Calculated properties

We ran MS-B86bl on orthorhombic Ga7PAs2Sb4 (space group Imm2) and found that its calculated gap between filled and empty levels is 0.190 eV. When Nb-site Se in ilmenite LN (on 1 of 8 sublattice sites) is calculated with DD-r2SCANH, the calculated gap between filled and empty levels is 2.541 eV, the net spin moment of the cell is 1 μB and the largest spin moment on one atom is 0.166 μB.